1. Mo (space group Im-3m), free-standing 1.42 nm thick (100) film, 9 atomic layers, 300 K, current along [001]: RPBE on rescaled r2SCAN geometries (remark: not checked against measurements) ballistic conductance normalised to width 17.7 G₀/nm, ballistic conductance per unit area 0.959 ×10¹⁵ S/m², ratio of ballistic conductance per cross-sectional area to that of the bulk 0.769, σ/σ_bulk in the constant relaxation time approximation with τ = τ_bulk 0.427